Computed values

| crystal | symmetry | case | method | remark | result |
|---|---|---|---|---|---|
| intact In–O bond close to the Al<sub>2</sub>O<sub>3</sub>/In<sub>0.5</sub>Ga<sub>0.5</sub>As(001) interface with cation termination | - | 0.5 Å into the amorphous Al2O3 from interface 1, the upper cation-terminated (001) face of In0.5Ga0.5As against Al2O3, total charge 0, reaction: among the atoms of In-O + HF, a step that breaks In-O and F-H and forms O-H | r²SCAN | one path at one site in one model; not checked against measurements | initial-state energy, E<sub>IS</sub>, with the lone neutral site and HF in the gas phase as the energy zero 0.47 eV; energy of the reaction-path end point relative to the neutral site and HF at infinite separation -0.62 eV |
| rock-salt lead selenide | Fm-3m | Si dopant on a Pb site (Si<sub>Pb</sub>) | DD-RSH-CAM | - | Si–Se nearest-neighbour bond length for charge +2 2.28 angstrom; off-center distance of the Si dopant, charge state +2 0.83 angstrom; Si–Se nearest-neighbour bond length for charge 0 2.50 angstrom; off-center distance of the Si dopant, charge state 0 0.36 angstrom |
| hydroxylated α-cristobalite SiO<sub>2</sub>(101) (single silanols, 4.9 OH/nm²) | - | reaction O-Si(SiCl3)Cl2* + H2 → O-SiH(SiCl3)Cl* + HCl (co-reactant's ligand exchange; following O-H* + Si2Cl6 → O-Si(SiCl3)Cl2* + HCl; the grafted Si is bonded to one O of the surface; SiCl3 = trichlorosilyl), slab area 1.63 nm² per cell | r2SCAN+rVV10 | - | d_Si–H (newly formed bond, final state) 1.48 angstrom |
| an As dangling bond (backed by two Ga and one As) with O in place of the As near the interface of Al2O3 on As-terminated GaAs(001) | - | 1.2 Å into the GaAs from interface 2, the lower As-terminated (001) face of GaAs against Al2O3 | HSE | one site in one model; one charge is only metastable; the defect moves or rebonds away from this site; this method missed its lab check | thermodynamic charge transition level ε(+2/+1) referenced to the GaAs valence band maximum -0.36 eV |
| tungsten carbide (WC) | P-6m2 | WC-type, (0001)[1-100] shear under a constant hydrostatic pressure of 4 GPa, other stress components relaxed, stress and strain relative to the hydrostatic state | r²SCAN | - | smallest tungsten–carbon separation at maximum stress between atoms that were neighbours at zero strain 2.07 angstrom; maximum W–C bond length at peak stress (bonds as defined in the unstrained crystal) 2.48 angstrom |
| diffusive transport of lanthanum in the bulk of rhodium | - | - | GGA-PBEsol | the same calculation in r2SCAN missed its lab check | energy difference between substitutional La and the most stable state of La there 0.00 eV; relative energy of the substitutional La–vacancy pair on Rh sites, referenced to the most stable La state there 0.90 eV |
| TaC | Fm-3m | free-standing 0.39 nm thick (111) film, 3 atomic layers, both faces Ta-terminated, 300 K, current along [1-21] | r²SCAN | not checked against measurements | Sharvin conductance per width G<sub>Sh</sub>/W at a Fermi-level offset of -0.2 eV 5.60 G₀/nm; Sharvin conductance per width G<sub>Sh</sub>/W at a Fermi-level offset of -0.1 eV 4.20 G₀/nm; Sharvin conductance per width G<sub>Sh</sub>/W at a Fermi-level offset of +0.1 eV 2.95 G₀/nm; Sharvin conductance per width G<sub>Sh</sub>/W at a Fermi-level offset of +0.2 eV 4.11 G₀/nm |
| fully strained Si<sub>0.5</sub>Ge<sub>0.5</sub> epilayer on (001)-oriented silicon | - | Si vacancy (charge -1; spin moment 1 μB; 2.1 Å into the Si0.5Ge0.5 from the interface; nearest its centre are Ge at 2.0 Å, Si at 2.0 Å and Ge at 2.0 Å) in a stack | PBEsol on HSE06 geometries | atoms' shifts narrowly missed their lab check; one small model of the interface | initial-state contribution to the defect-induced Si 2p binding-energy shift of an atom 4.5 Å from the defect's center -0.20 eV |